hexagonal diamond silicon (+1% (11-20) biaxial strain) was studied in HSE06, where its lattice parameter a equals 3.855 Å, its unit cell dimension c equals 6.393 Å, its ρ equals 2.283 g/cm³, its average distance from each atom to its closest neighbor equals 2.358 Å, its smallest first-neighbour distance of silicon equals 2.358 Å and its maximum first-shell Si–neighbour separation r_max equals 2.387 Å. Experiment gives unstrained Si (Si(IV), hexagonal hP4, P63/mmc) a = 3.8, c = 6.28 Å (293 K, metastable phase). Experiment gives unstrained Si (phase not stated) a density of 2.33 g/cm³ (p+ diffused layer).

Ti3NiPd2Ge3 (Amm2, #38) ([100] axis strained uniaxially by +3%) was studied in r2SCAN, where its lattice parameter a equals 3.838 Å, its unit-cell edge length b equals 11.22 Å, its unit cell dimension c equals 6.303 Å, its ρ equals 7.747 g/cm³, its average distance from each atom to its closest neighbor equals 2.479 Å and its smallest first-neighbour distance of palladium equals 2.466 Å.